- gas-phase oxygen atom transfer reaction NiCl2 + N2O → NiOCl2 + N2: ωB97M-V on a saddle from the learned potential OrbMol-v2 (remark: not checked against measurements; DFT didn't confirm this saddle; a far lower saddle may exist) transition-state electronic energy relative to the separated reactants (triplet path) 190.7 kJ/mol
- gas-phase reaction HfCp2Cl2 + Si(NH2)4 → Hf(NHSi(NH2)3)Cp2Cl + HCl, second reactant: a molecular model of an amino group; surface modeled: silicon nitride: r²SCAN-D4 on a saddle from the learned potential OrbMol-v2 (remark: not checked against measurements; DFT didn't confirm this saddle) transition-state electronic energy relative to the separated reactants (singlet path) 36.8 kJ/mol